r2SCAN+rVV10 predicts that an IrAl(110)/Pca2_1-Hf₀.₅Zr₀.₅O₂(001)/IrAl(110) heterostructure under short-circuit boundary conditions (8 cation planes thick, ordered alloy, CsCl-type IrAl strained to fit the film, abrupt single-domain model, polarization counted from cubic fluorite, polarized from bottom to top, with one O moved from the film's outermost layer into the electrode at the top interface, one per 79 Å², neutral cell, planes counted from the interface that the polarization points away from) (remark: not checked against measurements; an electrode reconstructed; the defect may be spread over several sites) has a defect-induced band-edge shift in cation plane 1 (referenced to EF) of -0.02 eV, a defect-induced band-edge shift in cation plane 2 (referenced to EF) of -0.05 eV, a defect-induced band-edge shift in cation plane 3 (referenced to EF) of -0.08 eV, a defect-induced band-edge shift in cation plane 4 (referenced to EF) of -0.11 eV, a defect-induced band-edge shift in cation plane 5 (referenced to EF) of -0.14 eV and a defect-induced band-edge shift in cation plane 6 (referenced to EF) of -0.18 eV. r2SCAN+rVV10 predicts that a CoAl(110)/Pca2_1-Hf₀.₅Zr₀.₅O₂(001)/CoAl(110) heterostructure under short-circuit boundary conditions (8 cation planes thick, ordered alloy, CsCl-type CoAl strained to fit the film, abrupt single-domain model, polarization counted from cubic fluorite, polarized from bottom to top, with one O vacancy in the outermost layer at the top interface, one per 79 Å², neutral cell, planes counted from the interface that the polarization points away from) (remark: not checked against measurements; the electrode is strained by up to 6.9%; the defect may be spread over several sites) has a defect-induced band-edge shift in cation plane 1 (referenced to EF) of -0.03 eV, a defect-induced band-edge shift in cation plane 2 (referenced to EF) of -0.07 eV, a defect-induced band-edge shift in cation plane 3 (referenced to EF) of -0.11 eV, a defect-induced band-edge shift in cation plane 4 (referenced to EF) of -0.15 eV, a defect-induced band-edge shift in cation plane 5 (referenced to EF) of -0.20 eV and a defect-induced band-edge shift in cation plane 6 (referenced to EF) of -0.27 eV. r2SCAN+rVV10 gives a shorted metal-ferroelectric-metal structure of Pca2_1 HfO₂(001) with Ti-terminated TiN(111) as top and bottom electrodes (8 cation planes thick, rock-salt TiN strained to fit the film, abrupt single-domain model, polarization counted from cubic fluorite, polarized from bottom to top, with one O moved from the film's outermost layer into the electrode at the top interface, one per 79 Å², neutral cell, planes counted from the interface that the polarization points away from) (remark: not checked against measurements; an electrode reconstructed; the defect may be spread over several sites) a defect-induced band-edge shift in cation plane 1 (referenced to EF) of -0.01 eV, a defect-induced band-edge shift in cation plane 2 (referenced to EF) of -0.04 eV, a defect-induced band-edge shift in cation plane 3 (referenced to EF) of -0.05 eV, a defect-induced band-edge shift in cation plane 4 (referenced to EF) of -0.06 eV, a defect-induced band-edge shift in cation plane 5 (referenced to EF) of -0.09 eV and a defect-induced band-edge shift in cation plane 6 (referenced to EF) of -0.12 eV. r2SCAN+rVV10 predicts that a short-circuited IrO₂(101)/AlN(0001)/IrO₂(101) capacitor with a wurtzite film and O-terminated electrodes (8 cation planes thick, rutile IrO2 strained to fit the film, single domain, polarized from bottom to top, with one N vacancy in the outermost layer at the top interface, one per 50 Å², neutral cell, planes counted from the interface that the polarization points away from) (remark: not checked against measurements; an electrode reconstructed) has a defect-induced band-edge shift in cation plane 1 (referenced to EF) of 0.01 eV, a defect-induced band-edge shift in cation plane 2 (referenced to EF) of 0.03 eV, a defect-induced band-edge shift in cation plane 3 (referenced to EF) of 0.04 eV, a defect-induced band-edge shift in cation plane 4 (referenced to EF) of 0.05 eV, a defect-induced band-edge shift in cation plane 5 (referenced to EF) of 0.05 eV and a defect-induced band-edge shift in cation plane 6 (referenced to EF) of 0.06 eV. r2SCAN+rVV10 gives a shorted metal-ferroelectric-metal structure of Pca2_1 Hf₀.₅Zr₀.₅O₂(001) with Mo(110) as top and bottom electrodes (8 cation planes thick, ordered alloy, bcc Mo strained to fit the film, abrupt single-domain model, polarization counted from cubic fluorite, polarized from bottom to top, with one added O atom in the bottom electrode, one per 79 Å², neutral cell, planes counted from the interface that the polarization points away from) (remark: not checked against measurements) a defect-induced band-edge shift in cation plane 1 (referenced to EF) of -0.08 eV, a defect-induced band-edge shift in cation plane 2 (referenced to EF) of -0.23 eV, a defect-induced band-edge shift in cation plane 3 (referenced to EF) of -0.19 eV, a defect-induced band-edge shift in cation plane 4 (referenced to EF) of -0.14 eV, a defect-induced band-edge shift in cation plane 5 (referenced to EF) of -0.11 eV and a defect-induced band-edge shift in cation plane 6 (referenced to EF) of -0.08 eV. r2SCAN+rVV10 gives a shorted capacitor of polar (Pca21) HfO2 (001) between RuAl(110) electrodes (8 cation planes thick, CsCl-type RuAl strained to fit the film, abrupt single-domain model, polarization counted from cubic fluorite, polarized from bottom to top, with one O moved from the film's outermost layer into the electrode at the top interface, one per 79 Å², neutral cell, planes counted from the interface that the polarization points away from) (remark: not checked against measurements) a defect-induced band-edge shift in cation plane 1 (referenced to EF) of -0.04 eV, a defect-induced band-edge shift in cation plane 2 (referenced to EF) of -0.07 eV, a defect-induced band-edge shift in cation plane 3 (referenced to EF) of -0.10 eV, a defect-induced band-edge shift in cation plane 4 (referenced to EF) of -0.13 eV, a defect-induced band-edge shift in cation plane 5 (referenced to EF) of -0.18 eV and a defect-induced band-edge shift in cation plane 6 (referenced to EF) of -0.25 eV.